{"compound": "dissociation of adsorbed PFO into adsorbed PF and O on Rh(111)", "method": "rev-vdW-DF2", "O-P distance in the transition state (breaking bond) [Å]": 2.16, "magnitude of the transition state's imaginary frequency (rigid slab) [cm-1]": 320, "net Bader charge on the adsorbate in the transition state [e]": -0.39, "zero-point correction to the forward barrier [eV]": -0.04}